Simulation summary

At the ωB97X-D3(BJ) level, the reactant complex of the gas-phase ligand exchange CoCp2 + Al(CH3)3 → Co(CH3)Cp + Al(CH3)2Cp (2S+1 = 2) shows a distance between the Co and C atoms whose bond is broken in the reaction of 2.08 Å, a MBO(Co–C) for the bond broken during the reaction of 2.09, a distance between the Al and C atoms whose bond is broken in the reaction of 1.97 Å, a MBO(Al–C) for the bond broken during the reaction of 1.06, a Co-C internuclear distance for the bond formed in going from reactants to products of 4.98 Å and a bond order (Mayer) of the Co–C bond formed on going from reactants to products of 0.00.